Co (P63/mmc), randomly placed Si atoms on Co sites, 3.1 per 100 lattice sites, begun with parallel moments, atoms at rest, averaged over directions, two spin channels in parallel
functional: r2SCAN + Kubo-Greenwood on PBEsol geometries
remark: not checked against measurements; spin mixing could raise it; functionals differ widely on it; this functional tends to overestimate metals' moments
ρ_0: 16.2 micro-ohm cm
residual resistivity per unit defect concentration: 5.2 μΩ cm per % of sites